Zr2TiNiPd3As4 (Pm) by DFT-r2SCAN => resistivity times mean free path along worst axis 172 ×10⁻¹⁶ Ω m²